| crystal | space group | method | result |
|---|---|---|---|
| K₂MnF₅·H₂O | P2₁/m | r2SCAN+U | mean Bader basin volume (K) 19.2 Å³; mean Bader basin volume (Mn) 7.5 Å³; mean Bader basin volume (O) 19.5 Å³; mean Bader basin volume (H) 1.8 Å³; mean Bader basin volume (F) 15.5 Å³ |
| La₄Re₆O₁₉ | I23 | r²SCAN | mean Bader basin volume (La) 18.6 Å³; mean Bader basin volume (Re) 10.2 Å³; mean Bader basin volume (O) 12.4 Å³ |
| TlPdSe | C2/m | r2SCAN+rVV10 | mean Bader basin volume (Tl) 27.4 Å³; mean Bader basin volume (Pd) 18.1 Å³; mean Bader basin volume (Se) 26.5 Å³ |
| MnAl₂Te₄ | P4̄2m | r2SCAN+rVV10 | mean Bader basin volume (Mn) 17.1 Å³; mean Bader basin volume (Al) 8.7 Å³; mean Bader basin volume (Te) 46.1 Å³ |
| Pb₃Ga₃SbSi₂O₁₄ | P321 | r²SCAN | mean Bader basin volume (Pb) 21.5 Å³; mean Bader basin volume (Ga) 8.2 Å³; mean Bader basin volume (Sb) 8.7 Å³; mean Bader basin volume (Si) 2.9 Å³; mean Bader basin volume (O) 14.6 Å³ |
| Mn₆CoRu₅ | Immm | r²SCAN | mean Bader basin volume (Mn) 10.2 Å³; mean Bader basin volume (Co) 12.8 Å³; mean Bader basin volume (Ru) 16.8 Å³ |
| Ac₂NpPuN₆ | P2₁/c | r²SCAN | mean Bader basin volume (Ac) 21.9 Å³; mean Bader basin volume (Np) 14.6 Å³; mean Bader basin volume (Pu) 14.4 Å³; mean Bader basin volume (N) 13.9 Å³ |
| BiAlGeO₅ | C2/c | r²SCAN | mean Bader basin volume (Bi) 17.2 Å³; mean Bader basin volume (Al) 3.3 Å³; mean Bader basin volume (Ge) 7.6 Å³; mean Bader basin volume (O) 13.2 Å³ |
| La₆AuSi₂ | Immm | r²SCAN | mean Bader basin volume (La) 29.2 Å³; mean Bader basin volume (Au) 39.6 Å³; mean Bader basin volume (Si) 28.4 Å³ |
| Ca₂Mn₂O₇ | P1̄ | r2SCAN+U | mean Bader basin volume (Ca) 11.9 Å³; mean Bader basin volume (Mn) 7.4 Å³; mean Bader basin volume (O) 14.5 Å³ |
| C12H9NO4S2 | P-1 | r2SCAN+rVV10 | mean Bader basin volume (C) 10.9 Å³; mean Bader basin volume (H) 5.8 Å³; mean Bader basin volume (O) 18.0 Å³; mean Bader basin volume (N) 14.1 Å³; mean Bader basin volume (S) 6.2 Å³ |
| BaFeGe₂ | C2/m | r²SCAN | mean Bader basin volume (Ba) 26.0 Å³; mean Bader basin volume (Fe) 15.8 Å³; mean Bader basin volume (Ge) 25.5 Å³ |
| CsPdHCl₆ | P1̄ | r2SCAN+rVV10 | mean Bader basin volume (Cs) 36.4 Å³; mean Bader basin volume (Pd) 12.6 Å³; mean Bader basin volume (H) 2.4 Å³; mean Bader basin volume (Cl) 28.4 Å³ |
| Ca₅Cu | C2/m | r²SCAN | mean Bader basin volume (Ca) 28.4 Å³; mean Bader basin volume (Cu) 59.8 Å³ |
| AlTaCl8 | Cmcm | r2SCAN+rVV10 | mean Bader basin volume (Al) 4.6 Å³; mean Bader basin volume (Ta) 11.1 Å³; mean Bader basin volume (Cl) 31.4 Å³ |
| La₈NiSn₂ | C2/m | r²SCAN | mean Bader basin volume (La) 29.5 Å³; mean Bader basin volume (Ni) 26.4 Å³; mean Bader basin volume (Sn) 40.5 Å³ |
| HfRu3B | Pm-3m | r²SCAN | mean Bader basin volume (Hf) 12.7 Å³; mean Bader basin volume (Ru) 16.5 Å³; mean Bader basin volume (B) 6.3 Å³ |
| AgZn₁₅ | P6̄m2 | r²SCAN | mean Bader basin volume (Ag) 17.4 Å³; mean Bader basin volume (Zn) 14.0 Å³ |
| Ce3Pt3Bi4 | I-43d | r2SCAN+rVV10 | mean Bader basin volume (Ce) 21.0 Å³; mean Bader basin volume (Pt) 24.9 Å³; mean Bader basin volume (Bi) 28.7 Å³ |
| LiPuO₂(AsO₄) | P1̄ | r²SCAN | mean Bader basin volume (Li) 3.4 Å³; mean Bader basin volume (Pu) 14.8 Å³; mean Bader basin volume (As) 7.7 Å³; mean Bader basin volume (O) 16.7 Å³ |
| Zr₂Rh₂Cu₂InAl | P4̄m2 | r²SCAN | mean Bader basin volume (Zr) 13.3 Å³; mean Bader basin volume (Rh) 22.2 Å³; mean Bader basin volume (Cu) 15.3 Å³; mean Bader basin volume (In) 17.9 Å³; mean Bader basin volume (Al) 9.1 Å³ |
| Ti2Co | Fd-3m | r²SCAN | mean Bader basin volume (Ti) 12.2 Å³; mean Bader basin volume (Co) 19.4 Å³ |
| Rb₃Ce₃CrSe₈ | R3̄m | r2SCAN+rVV10 | mean Bader basin volume (Rb) 28.9 Å³; mean Bader basin volume (Ce) 20.7 Å³; mean Bader basin volume (Cr) 11.8 Å³; mean Bader basin volume (Se) 37.9 Å³ |
| SbO(SO₄) | P1̄ | r²SCAN | mean Bader basin volume (Sb) 12.8 Å³; mean Bader basin volume (S) 3.5 Å³; mean Bader basin volume (O) 16.1 Å³ |